We ran r2SCAN+rVV10 on the ligand transfer O* + TiF4 → O-TiF3* + F*, which hands F to a top In atom (originally bonded to 5 O) on clean In₂O₃(111) surface of the bixbyite phase (1.78 nm² supercell) (remark: the ligand ends on another atom) and found that its F-In distance in the product between the atoms that were meant to bond is 3.61 Å and its length of the new Ti-O bond in the product is 1.79 Å.